Simulation summary

AlHgInTe4 (space group I-4, No. 82), uniaxial strain ε = +2.4% along [110] by DFT (PBEsol) => unit-cell parameter c 12.06 Å, crystallographic density Dx 6.115 g/cc, mean nearest-neighbour distance 2.691 Å, shortest Te nearest-neighbour distance 2.635 Å, largest Te–ligand distance in the first coordination shell 2.845 Å, mean transverse strain ε_trans -0.572 %
Cu2ZnSnS4 (space group I-4), +4.5% uniaxial strain along [100] by DFT (PBE) => unit-cell parameter c 10.76 Å, crystallographic density Dx 4.411 g/cc, mean nearest-neighbour distance 2.355 Å, shortest Zn nearest-neighbour distance 2.376 Å, largest Zn–ligand distance in the first coordination shell 2.379 Å, mean transverse strain ε_trans -1.639 % [lab value: unstrained Cu2ZnSnS4 (kesterite, I-4): a = 5.427, c = 10.84 Å; unstrained Cu2ZnSnS4 (tetragonal, I-4): density 4.49 g/cm³ (directly measured density)]